r2SCAN+rVV10 gives the reaction [C4H9S]* + WF6 → F* + [C4H9S]WF5* at a full inhibitor layer of butanethiol (bound by BuSH → C4H9S* + ½ H2; 6.1 per nm²) on W (110), bare (cell footprint 1.48 nm²) (remark: an inhibitor lifts off the surface, over an unknown barrier; includes a rearrangement of the surface) a reacting W–S bond distance at the saddle point of 2.39 Å, a smaller reactive W-F separation at the transition state of 2.15 Å and a longer of the two W-F distances involved in the reaction at the transition state of 2.37 Å.